CaAuIn (space group Pnma), (100) surface, 7.3 Å film
functional: DFT-r2SCAN
calculated band gap E<sub>g</sub>: 0.00 eV